Computed values

AuTi15O32 in C2/m by r2SCANh -> average volume per atom 10.4 Å³ per atom
K1 Ta1 Te2 in P6₃/mmc, #194 by r2SCAN+rVV10 -> bulk modulus B 52 GPa